Calculated properties

At the r2SCAN ΔSCF on r2SCAN+rVV10 geometries level, an F atom (in C5HF6O2; bonded to C; one of 6 alike) of reacted hexafluoroacetylacetone (enol) (split into C5HF6O2 (on Hf) and H (on O)) on HfO2(001) (monoclinic, aminated, 3.8 bridging NH2 + 3.8 bridging OH per nm²) (at a coverage of 0.95/nm²) (remark: not checked against measurements; the surface is metastable, as it has a lower form; other products may be lower) shows a core-level F 1s binding-energy shift relative to F bonded to C in gaseous Hhfac, a mean over 6 such atoms of -1.76 eV, an initial-state part of the F 1s shift (relative to F bonded to C in gaseous Hhfac, a mean over 6 such atoms) of -0.99 eV and a final-state (screening) part of the F 1s shift (relative to F bonded to C in gaseous Hhfac, a mean over 6 such atoms) of -0.77 eV.
At the rev-vdW-DF2 level, the reaction Ru(CH3)Cp(CO)2* → Ru(CH3)Cp(CO)* + CO* on Ru(0001) precovered with 7.5 NH per nm² (surface cell area 1.59 nm²) (remark: the layer has a lower arrangement that the search missed) shows a d(Ru–C) at the transition state for the bond being cleaved of 2.54 Å, a transition-state imaginary-mode wavenumber with immobile slab atoms, sign dropped of 148 cm^-1, a net charge on the adsorbate at the saddle point (Bader partitioning) of -0.85 e and a ZPE correction to E_a,fwd of -0.01 eV.
At the DFT (PBEsol) level, the band of the antisymmetric W-F stretch of F bonded to W (mixed with the motion of the slab's own bonds; the higher in wavenumber of 2 such; 2 modes per cell) at the reacting site after the step O-SiMe3* + WF6 → O-WF5* + SiMe3F (earlier: SiMe3(NMe2) binds at O-H and loses NMe2 as HNMe2) on (101) surface of α-cristobalite SiO2 with 4.9 Q³ silanols/nm² (cell area 1.6 nm²) (remark: not checked against measurements; the product may have lower forms; less sure, as it couples to atoms that were held; rough, from few k-points) shows a sum of the two in-plane components of the infrared intensity per cell of 220 km/mol.
At the rev-vdW-DF2//r2SCAN+rVV10 level, the reaction GaCl3(g) + NH2* → NH(GaCl2)* + HCl(g) (exchange with a surface group; the two bonds swap partners) at a surface Ga atom on otherwise uncovered (10-10) surface of GaN (H bonded to a neighbouring N, A = 1.32 nm² per cell) (remark: not checked against measurements; other bonds change too; the saddle covers only part of the step) shows an energetic span of the reaction path, desorption included (largest rise from any state to a later one) of 3.01 eV.